Calculated properties

## oxygen vacancy close to the Si(001)–SiO₂ interface in structural model 3, 0.1 Å into the amorphous SiO2 from interface 1, total charge +1, reaction: Si-H-Si → Si-Si + H on a nearby anion
HISS results
remark: one path at one site in one model; more than one step, with one saddle converged; not checked against measurements
Ea,fwd: 2.09 eV
backward barrier: 1.31 eV